{"formula": "Pt at the coincidence boundary between Cu (111) and Ru (0001)", "case": "most stable site, one solute atom per 0.72 nm², matched at 13:12 surface cells, rotated by 16.1°, Ru strained by -2.7% and -2.7%", "xc": "r²SCAN", "remark": "an idealized interface, with no sites tried inside the Ru", "shortest Pt-Cu distance from the solute [Å]": 2.55, "Bader charge of the Pt solute [e]": -0.74, "Voronoi volume of the Pt solute [Å³]": 12.1}
{"formula": "amorphous InGaZnO_x (In/Ga/Zn molar ratio 2/3/1)", "case": "O atom (neighbours Ga at 2.01 Å (which has 5 O), Ga at 2.02 Å (5 O), In at 2.10 Å (4 O), In at 2.25 Å (5 O); 3.41 Å from the defect) at an O vacancy (charge +1; the missing O was bonded to 1 In, 1 Ga and 1 Zn; nearest metals Ga at 1.7 Å, Zn at 2.0 Å, In at 2.1 Å, In at 3.2 Å and Zn at 3.5 Å)", "xc": "HSE06 on r²SCAN geometries", "remark": "not checked against measurements; a learned potential made the glass; this form is never the stable one in HSE06", "isotropic ¹⁷O hyperfine coupling [MHz]": -49.8, "principal ¹⁷O hyperfine value (smallest in size) [MHz]": -40.0, "principal ¹⁷O hyperfine value (middle in size) [MHz]": -40.2, "principal ¹⁷O hyperfine value (largest in size) [MHz]": -69.2}
{"formula": "unsupported MgO(100) film (NaCl structure, Fm-3m, 8 cation layers)", "case": "2×2 cell, with 4 HF taken up on each face per 35 Å² cell", "xc": "r²SCAN on r²SCAN+rVV10 geometries", "remark": "not checked against measurements; it may have no barrier to the lower form; only metastable", "surface energy (mean of both faces, relative to the crystal and free HF at 0 K) [J/m2]": -1.49, "energy relative to the bulk rock salt (Fm-3m) phase and free HF at 0 K [meV per cation]": -203.8, "energy change from the bare film (per HF taken up, negative if favorable) [eV]": -1.415}
{"formula": "gaseous CuH(vtms)", "case": "name: hydrido(vinyltrimethylsilane)copper", "xc": "B2GP-PLYP-D3(BJ)//ωB97X-D3(BJ)", "remark": "not checked against measurements", "adiabatic ionization energy (the cation is rearranged) [eV]": 7.62, "adiabatic electron affinity [eV]": 0.39, "anion vertical detachment energy [eV]": 0.65}
{"formula": "(110) facet of ZnF2", "case": "reaction Zn* + F* + SiCl4(g) → ZnCl* + SiFCl3(g) at a top Zn atom (originally bonded to 5 F), 1.65 nm² cell", "xc": "RPBE//r²SCAN+rVV10", "remark": "not checked against measurements", "reaction energy of the ligand's uptake [eV]": -0.55}
{"formula": "Y–Os pair (neutral atoms, isolated)", "case": "lowest electronic state found, classical scattering by the repulsive part of the potential, by centre-of-mass energy", "xc": "scalar-relativistic ωB97M-V", "remark": "not checked against measurements", "momentum-transfer cross section (at 100 eV) [Å²]": 4.78, "momentum-transfer cross section (at 300 eV) [Å²]": 3.24, "momentum-transfer cross section (at 1000 eV) [Å²]": 1.90, "momentum-transfer cross section (at 3000 eV) [Å²]": 1.06}
{"formula": "gas-phase reaction RuOF3 → RuF3 + O", "xc": "CCSD(T)//PBE0-D3(BJ)", "remark": "not checked against measurements", "reaction enthalpy at 298 K [kJ/mol]": 385.8}
{"formula": "the reaction Ru(EtCp)(dmpd)* → Ru(cyclo[C(CHCH3)CHCHCHCH])(dmpd)* + H* on Ru(0001) precovered with 1.3 dmpd per nm²", "case": "1.59 nm² cell, dmpd: 2,4-dimethylpentadienyl", "xc": "RPBE//rev-vdW-DF2", "remark": "any barrier to entering the layer is left out", "energy of the transition state relative to the gas-phase reactant [eV]": 2.04}
{"formula": "gas-phase dissociative ionization e⁻ + SiMe(vinyl) → Si(vinyl) + CH3⁺ + 2 e⁻", "xc": "r²SCAN-D4//ωB97X-D3(BJ)", "remark": "not checked against measurements", "thermochemical threshold energy at 0 K [eV]": 12.99}
{"formula": "reaction CO* → C* + O* on Al-terminated γ-TiAl(110)", "xc": "rev-vdW-DF2", "C-O distance in the transition state (breaking bond) [Å]": 1.74, "magnitude of the transition state's imaginary frequency (rigid slab) [cm-1]": 430, "net Bader charge on the adsorbate in the transition state [e]": -2.87, "zero-point correction to the forward barrier [eV]": -0.05}
{"formula": "SiCl2 adsorbed on Si-terminated CoSi2(111)", "xc": "detailed balance with unit sticking on optB88-vdW//rev-vdW-DF2", "remark": "the same calculation in rev-vdW-DF2 missed its lab check on binding energies", "log10 of the desorption rate constant in s⁻¹ (200 °C)": -5.4, "log10 of the desorption rate constant in s⁻¹ (300 °C)": -1.5, "log10 of the desorption rate constant in s⁻¹ (400 °C)": 1.1}
{"formula": "Si32P4O74 supercell representing PSG with Si/P = 8", "case": "reaction Si-O + NH3 → Si-NH2 + H-O of one molecule with one Si-O bond, lowest found in a search over such bonds", "xc": "r²SCAN+rVV10", "remark": "this method missed its lab check on reaction energies; the glass is a bond-switching model", "reaction energy (from the free gas and the empty glass, negative if favourable) [eV]": -0.31}
{"formula": "Si", "sg": "Fd-3m, No. 227", "case": "Si-site Sc at the (111) ESF, charge -1, relative to its site in the bulk", "xc": "PBEsol on rescaled r²SCAN geometries (VASP)", "remark": "not checked against measurements; a lower structure may be missing", "site energy (1.2 Å from the fault's middle, in cubic stacking) [eV]": -0.367, "site energy (2.0 Å from the fault's middle, in hexagonal stacking) [eV]": 0.001}
{"formula": "amorphous InGaZnO_x (In/Ga/Zn molar ratio 2/2/1)", "case": "Ga atom (bonded to 5 O at 1.88 to 2.09 Å), defect-free, quenched sample 2", "xc": "LAK on r²SCAN geometries", "remark": "such values missed their lab check; a learned potential made the glass", "quadrupole coupling C_Q of ⁷¹Ga [MHz]": -11.7}
{"formula": "amorphous InGaZnO_x (In/Ga/Zn molar ratio 4/1/1)", "case": "O atom (bonded to 2 In and 1 Zn; 3.98 Å from the defect) at an O vacancy holding one H (charge +1; as H on metal; the missing O was bonded to 4 In; nearest metals In at 2.0 Å, In at 2.3 Å, In at 2.6 Å, In at 2.6 Å and In at 3.5 Å)", "xc": "LAK on r²SCAN geometries", "remark": "such values missed their lab check; a learned potential made the glass", "quadrupole coupling C_Q of ¹⁷O [MHz]": 5.38}
{"formula": "scission of surface-bound CH2C into surface-bound CH2 and a carbon adatom on the Al/Sc termination of Al3Sc(111)", "xc": "harmonic transition-state theory on RPBE//rev-vdW-DF2", "log10 of the forward rate constant in s⁻¹ (200 °C)": -6.7, "log10 of the forward rate constant in s⁻¹ (300 °C)": -3.2, "log10 of the forward rate constant in s⁻¹ (400 °C)": -0.8}
{"formula": "a shorted capacitor of tetragonal (P4mm) BaTiO3 (001) between Pt(001) electrodes", "case": "13 cation planes thick, ending in BaO, fcc Pt strained to fit the film, abrupt single-domain model, planes counted from the interface that the polarization points away from", "xc": "r²SCAN+rVV10", "remark": "not checked against measurements", "out-of-plane polar cation-anion offset in cation plane 13 [Å]": 0.19}
{"formula": "amorphous InGaZnO_x (In/Ga/Zn molar ratio 1/1/2)", "case": "O atom (neighbours Zn at 2.00 Å (which has 4 O), In at 2.17 Å (5 O), In at 2.27 Å (5 O), In at 2.28 Å (5 O); 2.82 Å from the defect) at an O vacancy (charge +2; the missing O was bonded to 1 In, 1 Ga and 2 Zn; nearest metals Zn at 1.8 Å, In at 2.3 Å, Zn at 2.5 Å, Zn at 3.0 Å and Ga at 3.1 Å)", "xc": "r²SCAN with half a core hole", "remark": "such values missed their lab check; a learned potential made the glass; includes a lasting rearrangement of the glass", "shift of the onset of the O K-edge absorption (relative to the same atom without the defect) [eV]": 0.01, "shift of the centroid of the O K-edge absorption (relative to the same atom without the defect) [eV]": -0.11}
{"formula": "hydroxyl-covered monoclinic HfO2(-111) with OH densities of 2.3 nm⁻² (terminal) and 2.3 nm⁻² (bridging)", "case": "Hf atom (bonded to O and 11 C, and to O of the surface) of intact adsorbed Hf(MeCp)2Me(OMe), coverage 0.76 per nm²", "xc": "HSE06 ΔSCF on r²SCAN+rVV10 geometries", "remark": "its lab check passed, but had no case like this; its calibration, in a metal, may not carry over; less sure for a transition metal in a compound", "core-level Hf 4f7/2 binding energy (from the vacuum level of the adsorbate-free surface, calibrated to one measured line) [eV]": 20.97}
{"formula": "monoclinic ZrO2", "case": "Ni_i migration, path: the lowest for long-range travel within one plane, charge 0", "xc": "GGA-PBEsol", "remark": "not checked against measurements", "lowest principal value of the saddle's elastic dipole less the ground state's orientation average (positive if it expands the crystal) [eV]": 0.2, "middle principal value of the saddle's elastic dipole less the ground state's orientation average (positive if it expands the crystal) [eV]": 12.0, "highest principal value of the saddle's elastic dipole less the ground state's orientation average (positive if it expands the crystal) [eV]": 13.2}
{"formula": "polar orthorhombic (Pca21) HfO2 with Al on 6.25% of the cation sites and Ta on 6.25% of the cation sites", "case": "stress-free, one quasi-random Hf28Al2Ta2O64 cell, single domain, axis 1 the long one and 3 along the polarization as counted from fluorite", "xc": "HSE", "remark": "not checked against measurements", "elastic constant C44 [GPa]": 92, "elastic constant C55 [GPa]": 70, "elastic constant C66 [GPa]": 118}
{"formula": "the gas-phase reaction TiI3 → TiI2 + I", "xc": "optB88-vdW//PBE0-D3(BJ)", "remark": "not checked against measurements", "reaction enthalpy at 298 K [kJ/mol]": 314.2}
{"formula": "H-covered 4H-SiC(0001) with one adatom bound to each topmost Si", "case": "etch step (*C)3SiH + H2O(g) → (*C)3Si(OH) + H2(g) (H2O replacing H), 0.98 nm² cell", "xc": "r²SCAN+rVV10", "remark": "not checked against measurements; on the hexagonally stacked one of this polytype's two terraces", "adsorption energy before reaction (negative if bound) [eV]": -0.10, "reaction energy (from the separated reactants to the separated products) [eV]": -0.97, "reaction energy (from the separated reactants to the adsorbed products, before desorption) [eV]": -1.01, "desorption energy of the gaseous product [eV]": 0.04}
{"formula": "hydrogenated amorphous SiCN with 21 atomic percent hydrogen (simulated as Si46N32C26H28)", "case": "reaction Si-N + HF → Si-F + H-N of one molecule with one Si-N bond, at one 1.73 Å bond picked as typical, with the attacked Si bonded to 2 N and 2 C, and the leaving N to 3 Si at angles of 121° and 122° to the bond, in the product", "xc": "r²SCAN+rVV10", "remark": "the glass is a bond-switching model; the attacked bond doesn't fully break", "Bader charge of the attacked Si [e]": 3.01, "Bader charge of the leaving N [e]": -1.98, "Bader charge of the molecule's F [e]": -0.87, "Bader charge of the transferred H [e]": 0.43}